trigonal Mg2ZnAs2 (P3m1) / r2SCAN+rVV10 / energy of formation: -0.60 eV/atom
Nd2Ni2Al (Immm) / r2SCAN meta-GGA / bulk modulus: 85 GPa
orthorhombic Dy2SbSe (Pmmn) / r2SCAN+rVV10 (remark: 4f moments left out) / net moment: 0.00 μB/atom
Th2S3-type titanium(III) oxide / r2SCAN+rVV10 / theoretical band gap: 0.27 eV; vs experimental value: Ti2O3 (phase not stated): band gap 0.2 eV (semiconducting phase below 390 K)
orthorhombic Y2FeSbO7 (Imma), (010) facet / r2SCAN meta-GGA / surface energy: 1.14 J/m2
orthorhombic Sc2Mo4Al3C3 (Cmcm) / r2SCAN meta-GGA / volume: 14.2 Å³/atom
orthorhombic Ni2NbBO6 (Pnma) / r2SCAN+U / density: 5.38 g/cm³ / energy above competing phases: -14 meV/atom
CaAl2O4 (P63) / r2SCAN+U, scaled to measurement / energy of Mn²⁺'s emission from r2SCAN+U: 2.12 eV